First-principles data

MnTiCl6, 2D form, in-plane ε_xx = ε_yy = -1.2%; DFT-PBE; E_vac − E_CBM: 5.5 eV
Zr2PtNiSi4 [Pm]; SevenNet-l3i5 (machine-learned potential) (remark: without LO-TO splitting); highest Γ-point phonon frequency: 391 cm^-1
Ca3Pb [Pm-3m], uniaxially strained by +1.6% along [001]; DFT-r2SCAN (remark: doubtful: differences from other cells or methods may come from unequal k-meshes, smearings or other settings); near-Fermi-level density of states (DOS, window half-width ≈ 0.2 eV): 0.146 states/eV per atom; E_strain: 3.182 meV atom⁻¹; longitudinal stress in uniaxial tension (+) or compression (−): 0.874 GPa
SnSi6Ge7 [R3m]; PET-MAD-S 1.6 (machine-learned potential); c44: 37.88 GPa; ν (Hill average): 0.257; empirical Vickers hardness estimate: 6.422 GPa; longitudinal wave velocity of the polycrystalline aggregate: 5.554 km s⁻¹; shear sound speed (polycrystalline): 3.175 km s⁻¹; Debye temperature from elastic constants: 372.8 K
HfZrCN [P21/m]; SevenNet-l3i5 (machine-learned potential); volume per atom: 12 Å^3/atom
ReSSe, 2D form; PW91; near-Fermi-level density of states (DOS, window half-width ≈ 0.2 eV): 0.752 states/eV per atom
Sr2MnCoO6 [P4/mmm]; PET-OMat-S (machine-learned potential); c44: 87.68 GPa
K2NaMnF6 [I4/mmm], +2.4% biaxial strain in the (001) plane, other dimensions held; DFT-PBE; mean NN distance: 2.206 Å; shortest center-to-vertex distance in the Na coordination polyhedron: 2.260 Å; longest center-to-vertex distance in the Na coordination polyhedron: 2.357 Å
TiSn2Se6 [R-3], under biaxial strain of -1% in the (0001) plane; DFT (LDA); near-Fermi-level density of states (DOS, window half-width ≈ 0.2 eV): 0.475 states/eV per atom; E_strain: 1.444 meV atom⁻¹; half-trace of the in-plane stress tensor (compression negative): -0.989 GPa
Zn4GeBr4 [P-43m]; DFT-PBEsol; frequency of the lowest Γ-point optical mode (negative values denote imaginary frequencies): -132.3 cm^-1
Pd3P2S8 [P-3m1]; DFT (LDA); effective mass of electrons: 1.03 m_0
NbCoCu [Imma]; DFT-r2SCAN (remark: doubtful: the cells may be in different spin or electronic states, so their differences needn't come from the stated change); near-Fermi-level density of states (DOS, window half-width ≈ 0.2 eV): 0.929 states/eV per atom
Ni3Cu [Pmmm]; DFT-PBE; volume per atom: 11 Å^3/atom
Mn4HgPb [P-6m2], under biaxial strain of -2.4% in the (10-10) plane; DFT-PBEsol (remark: doubtful); E_strain: 8.848 meV atom⁻¹
Fe2OF3 [Cmcm], +1% biaxial strain in the (001) plane; PBE+U (remark: not the ground state); total magnetic moment per atom: 1.5 μB/atom
WMoCo6 [P-6m2], at 20 GPa; DFT-PBE; volume per atom: 11 Å^3/atom